DFT results

With DFT-r2SCAN, we obtain for AlGaCu4TiSc (P4/mmm, tetragonal) a calculated band gap of 0.00 eV.